| crystal | symmetry | theory | valence-band spin splitting [meV] | valence-band spin-splitting coefficient α [eV Å] | conduction band spin-splitting energy [meV] | conduction band spin splitting parameter α<sub>c</sub> [eV Å] |
|---|---|---|---|---|---|---|
| disodium triselenide | Pnma | r2SCAN with spin–orbit coupling | 0.00 | 0.00 | 0.00 | 0.00 |